PBEsol run on La,Nb-codoped polar orthorhombic ZrO2 (Pca2₁) with 6.25% La and 6.25% Nb on the cation sites, (001) film, -2% biaxial strain, Zr28La2Nb2O64 SQS cell, homogeneous polarization switching with polar and spacer layers interchanged (remark: not checked against measurements) finished: barrier height for polarization switching = 27.1 meV per formula unit, end-point energy difference of the switching path (final minus initial) at fixed dopant arrangement = -2.8 meV per formula unit, P_s = ΔP/2 along the c axis = 58.0 μC/cm2